DFT results

[r²SCAN+U+rVV10] trigonal Mn₂PbK₃Cl₉ (space group #164): closest Mn–Cl contact distance = 2.47 Å, closest Pb–Cl contact distance = 2.81 Å, closest K–Cl contact distance = 3.31 Å